Simulation summary

formula & space group & case & method & DOS within ~0.4 eV of EF [states/eV per atom] \\
\hline
4Hb-TaS2 & P63/mmc & -0.5% biaxial strain in the (0001) plane & HSEsol & 0.426 \\